First-principles data

compound, case, functional, remark, result
reaction Ru(chd)(CO)3* → Ru(chd)(CO)2* + CO* on Al-terminated RuAl(100) precovered with 14.9 Al per nm², "1.61 nm² cell, chd: 1,3-cyclohexadiene", rev-vdW-DF2, this method missed its lab check on clean surfaces' barriers; the saddle has no imaginary mode on a rigid slab; the layer is metastable; it binds differently on the clean surface, "transition-state energy relative to that on the clean surface, both referenced to the gas phase -0.05 eV"
aqueous cleavage of the Si-O bond of Si(CH3)2-O in the ring Si(CH3)2O(SiH2O)3 (a cluster model of a low-k organosilicate) by HF with H3O⁺, "direct reaction with 1 M pre-associated etchant without forming an adduct, 3 extra explicit solvent waters", ωB97M-V/SMD//B3LYP-D4, this method missed its lab check, "overall free-energy barrier ΔG‡ (25 °C, largest climb from the reactants or any earlier minimum) 87.5 kJ mol⁻¹; log10 of the per-bond transition state theory rate in s⁻¹ at 25 °C with 1 M preformed etchant complex -2.5"
low-density non-crystalline InGaZnO4 (mass density 5.24 g/cm³), "Ga atom (bonded to 4 O; 3.74 Å from the defect) at interstitial H (charge -1; as a hydroxyl; nearest metals Zn at 2.6 Å, In at 2.7 Å, Ga at 3.4 Å, Ga at 3.5 Å and Zn at 3.6 Å)", HSE06 on r2SCAN geometries, "such values missed their lab check; a learned potential made the glass; metals trap two of the electrons, and in HSE06 such forms are almost never as stable as charge +1; includes a lasting rearrangement of the glass; the sign means little, as η is near 1", C_Q (e²qQ/h) of ⁷¹Ga 14.9 MHz
CH3OH* → CH2OH* + H* on acac-precovered Rh(111) (1.9 acac/nm²), "1.57 nm² cell, acac: acetylacetonate", harmonic transition-state theory on optB88-vdW//rev-vdW-DF2, "the same calculation in rev-vdW-DF2 missed its lab check on clean surfaces' barriers; the barrier may be too high, as the path starts above the reactants' lowest state", "log10 k_f(200 °C) in s⁻¹ 5.3; log10 k_f(300 °C) in s⁻¹ 6.6; log10 k_f(400 °C) in s⁻¹ 7.6; log10 of the reverse rate constant in s⁻¹ at 300 °C, per site at unit coverages 9.3"